First-principles data

We ran r²SCAN+rVV10 on BaEuHgTe3 (Cmcm) and found that its mean Bader effective charge QB of Ba is 1.42 e, its mean Bader effective charge QB of Eu is 1.42 e, its mean Bader effective charge QB of Hg is -0.02 e and its mean Bader effective charge QB of Te is -0.94 e.
We ran r²SCAN+rVV10 shifted to the HSE06 gap on Zn2Ag2Cl7 (C2/m) and found that its calculated absorption edge offset above Eg is 0.08 eV, its direct absorption onset at α = 10 μm⁻¹ is 0.65 eV, its direct-transition absorption coefficient α(589 nm) is 7.3 per μm and its photovoltaic efficiency limit of a 0.5 μm film from direct optical transitions is 16.0 %.
We ran DFT-r2SCAN on the 197Au Mössbauer spectrum of CaScAgAu (F-43m) and found that its quadrupole splitting (QS) at the Au site is 0.00 mm/s.
We ran DFT-r2SCAN on Ni2DyP2 (I4/mmm) and found that its resistivity–mean free path product along the worst axis is 17.1 ×10⁻¹⁶ Ω m².